DFT results

Q: What does HSE06 with spin-orbit coupling where it matters, at 300 K give for Be3F4H2 (C2)?
A: The density-of-states mass of the holes in HSE06 is 6.94 mₑ.

Q: What does HSE06 with spin-orbit coupling where it matters, at 300 K give for GeSiAs2 (P3m1)?
A: The density-of-states mass of the holes in HSE06 is 0.34 mₑ.